Simulation summary

Formula  Symmetry  Functional  E_CNL − EV [eV]
tetragonal thallium indium ditelluride  I4/mcm  an estimate of the branch point (r2SCAN)  0.48